Computed values

N-decorated V_O near the interface between amorphous SiO₂ and the (2̄01) face of β-Ga₂O₃, depth 1.0 Å in β-Ga₂O₃ (from interface 1) by TASK (remark: one site in one model; a metastable level in HSE06; the passivant doesn't stay bonded at the defect; the defect moves or rebonds away from this site; includes a wider rearrangement of the stack; the same calculation in HSE06 missed its lab check) -> (+4/+3) trap energy level above the β-Ga₂O₃ valence band (E_T − E_V) 1.31 eV
Sn on Ga's site with added H near the interface of amorphous Al2O3 on β-Ga2O3(-201), depth 0.5 Å in β-Ga₂O₃ (from interface 1) by HISS (remark: one site in one model; a metastable level in HSE06; includes a wider rearrangement of the stack; the same calculation in HSE06 missed its lab check) -> (+1/0) trap energy level above the β-Ga₂O₃ valence band (E_T − E_V) 3.18 eV